DFT results

We ran r2SCAN meta-GGA on the V_Ta–P complex in hexagonal tantalum nitride (P-62m) (most stable of the nonequivalent Ta vacancy sites, P neighboring 3 N) and found that its vibrational energy ħω of P in the fixed host (lowest of three modes) is 43 meV, its vibrational energy ħω of P in the fixed host (middle of three modes) is 43 meV and its vibrational energy ħω of P in the fixed host (highest of three modes) is 52 meV.
We ran ωB97M-V//r2SCAN+rVV10 on hexafluorobutadiene adsorbed on GaN(0001), with NH2 on three in four of the top Ga atoms and NH3 on the rest (coverage 0.95 per nm², reacted: split into C4H2NF5 (with NH2 from the surface, unbound) and F (on Ga), 1 C-F bond opened) (remark: not checked against measurements; the slab has an unscreened polarization field; other products may be lower) and found that its reactive adsorption energy from the gas (negative if exothermic) is -2.34 eV.
We ran r2SCAN meta-GGA on Rh_i in amorphous Zn2SiO4 (charge state +3, ground-state site in each structural model, averaged over models) (remark: a learned potential made the glass) and found that its Bader charge of Rh is 1.39 e and its net spin moment is 0.0 μB.
When a C dopant on an O site next to a Mg dopant on a Zr site in baddeleyite (zirconia) (charge 0, spin 1, on the O site with 3 Zr at a mean 2.09 Å, about C1 symmetry, nucleus: O with 3 Zr at 2.03 to 2.13 Å, 2.76 Å from the atom with the most spin) is calculated with PBEsol on HSE06 geometries (remark: the sign means little, as η is near 1), the quadrupole coupling eQVzz/h of ¹⁷O is -0.50 MHz.
When N diffusion along the coincidence interface of Mo(110) with bcc Ta(110) (9:8 coincidence cell, rotation angle 19.5°, Ta strained by 1.1% and 1.1%) is calculated with RPBE (remark: the same calculation in r2SCAN missed its lab check; an idealized interface; metastable, as the host can rebuild around the defect; the defect probably lies lower away from the interface; an atom of the conductor has entered the other material), the activation energy including any defect formation (along [-111]) is 1.33 eV, the activation energy including any defect formation (along [1-12]) is 1.36 eV, the activation energy in the easiest direction minus the bulk's is 0.64 eV and the activation energy in the easiest direction minus the bulk's, plus the segregation energy is -1.27 eV.
We ran harmonic transition-state theory on rev-vdW-DF2 on the reaction Al(C2H5)3* → Al(C2H5)2* + C2H5* on Al-terminated RuAl(100) precovered with 1.9 chd per nm² (1.61 nm² cell, chd: 1,3-cyclohexadiene) (remark: this method missed its lab check on clean surfaces' barriers; the barrier may be too high, as the path starts above the reactants' lowest state; may be too fast, as any rise to the separated fragments isn't counted) and found that its log10 of the forward rate constant in s⁻¹ (200 °C) is 3.5, its log10 of the forward rate constant in s⁻¹ (300 °C) is 5.3, its log10 of the forward rate constant in s⁻¹ (400 °C) is 6.6 and its log10 of the reaction probability per collision from the gas (300 °C, if the layer doesn't block it) is -0.6.
We ran HISS on a Bi dopant on an Y site in cubic yttrium oxide (Ia-3) (Y site, CN = 6 (O), d_avg = 2.28 Å, M = 0 μB (q = +2), 1 μB (q = +1)) (remark: one charge is never the lowest (negative U); such values missed their lab check) and found that its emission width at 0 K (electron capture at charge +2) is 0.74 eV.
When a free-standing (111) nanofilm (thickness 3.1 nm) of cubic copper (Fm-3m) (slab of 15 atomic layers, ordered O adlayer (9 atoms/nm²) on the top surface) is calculated with PBEsol on rescaled r2SCAN geometries (remark: functionals differ widely on its moments), the largest atomic magnetic moment is 0.00 μB.
We ran harmonic transition-state theory on r2SCAN+rVV10//rev-vdW-DF2 on the reaction CH2CHCHC* → CHCHCHC* + H* on Ir(100) (remark: the same calculation in rev-vdW-DF2 missed its lab check on barriers) and found that its log10 of the forward rate constant in s⁻¹ (200 °C) is 12.1, its log10 of the forward rate constant in s⁻¹ (300 °C) is 12.3, its log10 of the forward rate constant in s⁻¹ (400 °C) is 12.4 and its log10 of the backward rate constant in s⁻¹ (300 °C, per site at unit coverages) is 6.7.
We ran HSE06-D3(BJ)//r2SCAN+rVV10 on the etch step (*O)3Si(OH) + HF(g) + NH3(g) → (*O)2SiF(OH) + *OH + NH3(g) (HF breaking the Si-O back bond, with NH3 as the proton's relay) on SiO2(101) (α-cristobalite) with a surface hydroxyl density of 4.9 nm⁻² in the form of single silanols (simulation cell with a 1.63 nm² cross-section parallel to the surface) (remark: r2SCAN+rVV10 missed its lab check on barriers; a barrierless path may exist; a higher saddle may lie on the way; the saddle covers only a later part of the step) and found that its transition-state energy (relative to the separated reactants) is -0.53 eV.
We ran r2SCAN+rVV10//rev-vdW-DF2 on the reaction Ru(acac)2(CO)2(g) + 4 Al(CH3)2Cl(g) + 2 H2(g) → RuAl2(s) + 2 Al(CH3)Cl2(g) + CH3CCC(CH3)O(g) + CH3CHO(g) + CH3CCH(g) + 2 CO(g) + 6 CH3(g) + 2 H2O(g) (acac: acetylacetonate) (remark: this method missed its lab check, putting depositions too far uphill) and found that its electronic reaction energy is 14.23 eV, its reaction free energy with each gas at 1 bar (200 °C) is 7.72 eV, its reaction free energy with each gas at 1 bar (300 °C) is 6.48 eV and its reaction free energy with each gas at 1 bar (400 °C) is 5.27 eV.
When the reaction 1/2 I2(g) → I(surface) on initially bare Au(100), after adsorbing 11.9 I per nm² (1.34 nm² cell) is calculated with rev-vdW-DF2//r2SCAN+rVV10 (remark: r2SCAN+rVV10 missed its lab check; a lower structure may exist; a rebuilt layer, which a real surface needn't reach), the mean reaction energy (from zero up to this coverage) is -0.75 eV and the mean reaction energy (from 8.9 per nm² up to this coverage) is -0.47 eV.
We ran PBEsol on r2SCAN+rVV10 geometries on a vacancy of oxygen at the 180-degree domain wall on (010) in polar orthorhombic (Pca21) HfO2 (with the tetragonal pattern kept and the polar layers in register, at +1% biaxial strain across the polar axis, charge +2, defect at (0.25, 0.75, 0.25) of the non-polar parent's cell, 3-fold O site, one defect per 53 Å² of wall) (remark: not checked against measurements; uncorrected for its images' field, which can attract the wall) and found that its size of its energy difference between the two domains is 0.019 eV.
When an intermediate of the gas-phase ligand exchange Sc(acac)3 + BH3 → ScH(acac)2 + BH2OC(CH3)(CHC(CH3)(O)) (singlet, with both the old and the new bonds; acac: acetylacetonate) is calculated with ωB97M-V//ωB97X-D3(BJ) (remark: not checked against measurements), the enthalpy at 298 K relative to the separated reactants is -88.9 kJ/mol.
When a Pt dopant on a N site in trigonal divanadium nitride (P-31m) (lowest-energy inequivalent site) is calculated with RPBE on r2SCAN geometries (remark: not checked against measurements), the solution energy (against bulk Pt and N2) is 5.63 eV.
We ran PBE0-D3(BJ)//ωB97X-D3(BJ) on the gas-phase abstraction Rh(EtCp)(chd) + OH → Rh(cyclo[C(CHCH3)CHCHCHCH])(chd) + H2O (chd: 1,3-cyclohexadiene) (remark: the same calculation in ωB97M-V missed its lab check on transition metals' reaction enthalpies) and found that its reaction enthalpy at 298 K is -123.4 kJ/mol.
We ran r2SCAN meta-GGA on a free-standing 1.21 nm thick (110) film of Rh (Fm-3m) (9 atomic layers, with 9.8 H atoms/nm² adsorbed in an ordered layer on the top face) (remark: not checked against measurements; magnetic here, unlike the bulk, perhaps spuriously) and found that its adsorption energy per H atom (against ½ H2, negative if bound, without zero-point energy) is -0.52 eV.
When an In atom (bonded to 5 O at 2.08 to 2.18 Å) in amorphous In-Zn mixed oxide with a molar In-to-Zn ratio of 1:1 (no defects, quench #6) is calculated with r2SCAN with semicore states (remark: such values missed their lab check, which had only other elements; a learned potential made the glass), the quadrupole coupling C_Q of ¹¹⁵In is 323 MHz.
When cubic BN (F-43m) with Zn/(Zn+B) = 3.12% (2.7×10²¹ cm⁻³) (neutral dopants arranged periodically, fixed undoped r2SCAN cell, without spin-orbit interaction) is calculated with HSE06 on r2SCAN geometries (remark: not checked against measurements; unreliable, as the coarse k-mesh may polarize the carriers falsely; its carriers are neither clearly free nor bound), the magnetic moment per dopant is 1 μB, the magnetic moment on Zn is 0.11 μB and the magnetic moment on Zn's neighbors is 0.41 μB.
We ran r2SCAN meta-GGA on Ta-for-Al substitution at the CSL interface of RuAl(110) and TiN(111) (Ti-terminated) (on the most open Al position, 1 solute per 1.64 nm², 13:21 surface-cell ratio, 11.3° in-plane rotation, TiN under 1.7% and -1.2% strain) (remark: not checked against measurements; an idealized interface, with no sites tried inside the TiN) and found that its segregation energy from a substitutional site in bulk RuAl (negative if bound) is 0.67 eV.
When the breaking of the Sn-O bond in a cluster model of SnO, Sn(OH)-OSnOH, on reaction with F⁻ in the aqueous phase (extra explicit waters: 3, etchant: 1 M, path: new group binds to the metal first) is calculated with ωB97M-V/SMD//B3LYP-D4 (remark: this method missed its lab check; includes the metal's uptake of water; the metal may hold too few waters; forms with a further bridge, which can be much lower, were left out), the Gibbs energy of the reactant complex relative to the separated reactants (25 °C) is -53.1 kJ/mol, the Gibbs energy of the first transition state relative to the separated reactants (Sn-F forms, 25 °C) is -32.1 kJ/mol, the Gibbs energy of the intermediate relative to the separated reactants (with the bond whole and a new group other than water on the metal, 25 °C) is -79.4 kJ/mol, the Gibbs energy of the second transition state relative to the separated reactants (Sn-O breaks, 25 °C) is -49.2 kJ/mol and the Gibbs energy of the product complex relative to the separated reactants (25 °C) is -56.3 kJ/mol.
We ran HSE06 hybrid DFT on polar orthorhombic HfO2 (space group Pca2_1) with compensating V_O on 1.56% of O sites and La on 6.25% of cation sites, the dopants filling adjacent cation planes normal to the b axis in turn (mechanically free, Hf30La2O63 cell, monodomain, long axis as 1, polarization as 3, sign of P taken from the fluorite reference) (remark: not checked against measurements) and found that its elastic constant C44 is 92 GPa, its elastic constant C55 is 74 GPa and its elastic constant C66 is 115 GPa.
When water attack on the Ge-H bond of the GeH2(SiH3)-H cluster (model for SiGe), aided by NH3, in aqueous solution (with 3 extra water molecules treated explicitly, 1 mol L⁻¹ etchant, direct pathway involving no adduct) is calculated with r2SCAN-D4/SMD//B3LYP-D4 (remark: this method missed its lab check; ωB97M-V's barriers for Ge and SiGe are far above those from measured etch rates), the Gibbs energy barrier at 25 °C (largest rise from the reactants or any minimum reached first) is 128.4 kJ/mol and the log10 of the Eyring rate per bond in s⁻¹ (25 °C, 1 mol/L of etchant) is -9.7.
We ran r2SCAN+rVV10 on perovskite SrTiO3:Nd,Al (6 Nd_Sr + 6 Al_Ti per 8 f.u.) (one quasi-random cell, stress-free, space group Amm2) (remark: not checked against measurements; 4f levels left out) and found that its share of O in the valence band edge is 0.95, its share of Ti in the conduction band edge is 0.83 and its share of O in the conduction band edge is 0.14.
When N interstitial defect near the interface between SiO2 and the underlying Si3N4 (site in a-SiO2 at 1.2 Å from interface no. 1, bound to 1 N in the +3 state and to 3 Si in the -3 state) is calculated with HSE06 hybrid DFT (remark: one site in one model; the defect moves or rebonds away from this site; its depth differs with its charge), the net spin moment (charge state +1) is 0.00 μB, the length of the N atom's shortest bond, to Si (charge state +1) is 1.694 Å and the intrinsic atomic orbital (IAO) charge of the N atom (charge state +1) is -1.15 e.
We ran HSE06-D3(BJ)//r2SCAN+rVV10 on the ligand transfer O* + PCl3 → O-PCl2* + Cl*, which hands Cl to a top Ti atom (originally bonded to 5 O) on adsorbate-free rutile-type TiO2(110) (simulation cell with a 1.15 nm² cross-section parallel to the surface) (remark: not checked against measurements; a higher saddle may lie on the way; a lower path may exist; a spin crossing wasn't calculated; its electronic state is in doubt; other bonds change too; sensitive to the slab's thickness; the saddle covers only a later part of the step; the surface has already gained unpaired spins) and found that its activation barrier (from the adsorbed state) is -0.01 eV and its overall barrier (largest rise from any state to a later one) is 0.00 eV.
When an ordered alloy formed by replacing 1 out of every 8 As atoms with N in gallium arsenide (F-43m) (F-43m Ga8As7N cell, zero net charge, [111] tensile loading, transverse and shear stresses relaxed) is calculated with r2SCAN meta-GGA (remark: the structure may change to another form before the highest stress), the distance between the Ga-N neighbours that the load stretches most (at 6.6% tensile strain) is 3.287 Å, the distance between the Ga-N neighbours that the load stretches most (at 9.1% tensile strain) is 3.543 Å, the distance between the Ga-N neighbours that the load stretches most (at 11.6% tensile strain) is 3.727 Å, the distance between the Ga-N neighbours that the load stretches most (at 14.1% tensile strain) is 3.865 Å, the distance between the Ga-N neighbours that the load stretches most (at 16.6% tensile strain) is 4.039 Å and the distance between the Ga-N neighbours that the load stretches most (at 19.1% tensile strain) is 4.181 Å.
We ran r2SCAN meta-GGA on interstitial O at the As core of the 30° Shockley partial in BAs (F-43m) (Burgers vector 1/6⟨112⟩, line along ⟨110⟩, glide plane (111), core structure: glide set, with its core atoms paired along the line, one defect per 13.5 Å of line) and found that its distance from O to its nearest atom (at the core, charge 0) is 1.40 Å, its Löwdin charge of O (at the core, charge 0) is -0.58 e, its distance of its best site from the core's centre (charge 0) is 2.0 Å and its excess Voronoi volume of its best site in the clean core (charge 0) is 5.7 %.
We ran LAK on r2SCAN geometries on an O atom (bonded to 2 In and 2 Zn; 3.43 Å from the defect) at interstitial H (charge -1; as a hydroxyl; nearest metals Zn at 2.4 Å, Zn at 2.5 Å, Zn at 2.5 Å, Zn at 2.6 Å and In at 3.0 Å) in amorphous In-Zn mixed oxide with a molar In-to-Zn ratio of 2:1 (remark: such values missed their lab check; a learned potential made the glass; it may ionize in a larger cell; metals trap two of the electrons, and in HSE06 such forms are almost never as stable as charge +1) and found that its quadrupole coupling C_Q of ¹⁷O is 1.26 MHz.
We ran r2SCAN meta-GGA on substitutional Ag on the Cu sublattice at the Al-terminated θ-CuAl2(001)/TiN(001) coincidence interface (1 solute per 0.72 nm², 1:4 surface unit cell match, twist angle 0°, TiN strain 0.3% and 0.3%) (remark: not checked against measurements; an idealized interface, with no sites tried inside the TiN) and found that its free-surface segregation energy from a substitutional site in bulk CuAl2 (negative if bound) (solute on the CuAl2 fracture surface) is -0.44 eV.
When the etch step *SnBr2 + HBr(g) → *SnBr2-Br + H (on 1 O) (HBr splitting its H-Br bond; once the site has reacted with 2 HBr) on bare rutile SnO2(110) (1.29 nm² cell) is calculated with r2SCAN+rVV10 (remark: sensitive to the slab's thickness), the highest occupied level of the slab (before the step, relative to vacuum) is -7.25 eV and the lowest unoccupied level of the slab (before the step, relative to vacuum) is -6.29 eV.
When the reaction La-O + H2 → La-H + H-O of one molecule with one La-O bond in amorphous La2O3 (at one 2.31 Å bond picked as typical, with the attacked La bonded to 5 O, and the leaving O to 4 La at angles of 98°, 103° and 124° to the bond) is calculated with transition-state theory on r2SCAN+rVV10 (remark: not checked against measurements; a learned potential made the glass; other bonds change too; the attacked bond doesn't fully break; no tunnelling or back reaction), the log10 of the prefactor in s⁻¹ (including the zero-point term, 25 °C) is 13.4, the log10 of the prefactor in s⁻¹ (including the zero-point term, 400 °C) is 13.0 and the log10 of the prefactor in s⁻¹ (including the zero-point term, 900 °C) is 12.8.